Task: estimate the r²SCAN result for a Si substitutional on O in rocksalt CaO (Fm-3m) (1 out of 16) (remark: doubtful).
Answer: maximum local spin moment 0.894 μB

Task: estimate the r²SCAN result for BaCa3Sr2Fe2O12 (P-4).
Answer: maximum local spin moment 2.500 μB

Task: estimate the LDA result for AgMnInTe3 (P1).
Answer: maximum local spin moment 4.585 μB

Task: estimate the HSE06+D3 result for a sheet of VOF2 (Imm2) (3 layers).
Answer: maximum local spin moment 1.079 μB

Q: What does BLYP give for K3ReH6 (Fm-3m)?
A: The maximum local spin moment is 1.751 μB.

Task: estimate the HSE06 result for a Mn substitutional on Ti in Ti3IrPdIn3 (P-6) (1 out of 9).
Answer: maximum local spin moment 4.389 μB

Task: estimate the r²SCAN result for a neutral P vacancy in B6PAs3Sb2 (P3m1) (48-atom cell) (remark: doubtful: the cell, or its vacuum, may be too small for this result).
Answer: maximum local spin moment 0.414 μB

Task: estimate the GGA-PBEsol result for Cr2ZnC (P63/mmc) (remark: doubtful).
Answer: maximum local spin moment 0.001 μB

Q: What does HSE06 give for KNa2NiO2 (I4/mmm)?
A: The maximum local spin moment is 0.915 μB.

Q: What does r²SCAN give for a neutral Cd vacancy (site 1 of 3) in MgCd3S3Se (Pm) (supercell of 32 atoms)?
A: The maximum local spin moment is 0.338 μB.

Task: estimate the optB86b-vdW result for a neutral La vacancy (site 2 of 2) in La3ScO6 (Amm2) (supercell of 30 atoms).
Answer: maximum local spin moment 0.463 μB

Q: What does v2-sregTM give for a neutral In vacancy (site 2 of 2) in KYIn2Cl6 (R3) (supercell of 30 atoms) (remark: doubtful: the moment doesn't fit the electron count, so bands are partly filled on this k-mesh)?
A: The maximum local spin moment is 0.426 μB.

Q: What does optPBE-vdW give for Sc7NiI12 (R-3)?
A: The maximum local spin moment is 0.466 μB.

Q: What does r2SCAN+rVV10 give for SrV3O7 (Pmmn) (remark: doubtful: it relaxed to a cell whose proportions differ from the given one's by over 8%)?
A: The maximum local spin moment is 0.779 μB.

Task: estimate the r²SCAN result for a Cl substitutional on O in Cs3MoO3F3 (R3) (1 out of 9) (remark: doubtful: differences from other cells or methods may come from unequal k-meshes, smearings or other settings).
Answer: maximum local spin moment 0.501 μB

Task: estimate the r²SCAN result for SmSeO3Cl (Pnma).
Answer: maximum local spin moment 4.842 μB

Task: estimate the SCAN result for Cs8In4SeCl19 (I4/mmm).
Answer: maximum local spin moment 0.506 μB

Q: What does r²SCAN give for CuNiO2 (C2/m) (remark: doubtful)?
A: The maximum local spin moment is 1.555 μB.

Task: estimate the GGA-PBEsol result for a F substitutional on O (site 6 of 6) in Sr2H3B5O11 (C2) (1 out of 22) (remark: doubtful: the result may have an error that comes from the set-up or the analysis).
Answer: maximum local spin moment 0.041 μB

Task: estimate the GGA-PBEsol result for a neutral Si vacancy in Ca3SiO5 (P63mc) (supercell of 36 atoms).
Answer: maximum local spin moment 0.673 μB

Task: estimate the Hartree-Fock result for GdPS (Pnma).
Answer: maximum local spin moment 7.064 μB

Task: estimate the HSE06 result for a double perovskite La2NiTiO6(010) slab (film thickness 5.5 Å).
Answer: maximum local spin moment 1.697 μB

Q: What does GGA-PBEsol give for MgMn2F6 (R-3)?
A: The maximum local spin moment is 4.279 μB.

Task: estimate the r²SCAN result for Sb substituting for Se in wurtzite ZnSe (P63mc) (1 in 18).
Answer: maximum local spin moment 0.214 μB

Task: estimate the r²SCAN result for Y15RuO24 (R-3).
Answer: maximum local spin moment 0.745 μB

Q: What does WC give for a LuCoH3(100) slab (Cmcm) (film thickness 3.5 Å)?
A: The maximum local spin moment is 0.925 μB.

Q: What does PBEsol+SOC give for Fe2P2O7 (C2/m)?
A: The maximum local spin moment is 3.608 μB and the magnitude of the largest atomic orbital magnetic moment is 0.037 μB.

Task: estimate the WC result for a RbK2OsO4(100) slab (I-4m2) (film thickness 9.5 Å).
Answer: maximum local spin moment 0.780 μB

Task: estimate the PBEsol+U result for Ba3CaFe2O9 (P-3m1).
Answer: maximum local spin moment 3.076 μB

Task: estimate the GGA-PBEsol result for a RuTlTeO6(11-20) slab (P312) (film thickness 10.5 Å).
Answer: maximum local spin moment 0.000 μB

Task: estimate the r²SCAN result for La2CoCrO6 (R-3) (remark: doubtful: the moment doesn't fit the electron count, so bands are partly filled on this k-mesh).
Answer: maximum local spin moment 2.991 μB

Q: What does WC give for a Sb substitutional on Cu in 2H delafossite CuAlO2 (1 out of 8)?
A: The maximum local spin moment is 0.000 μB.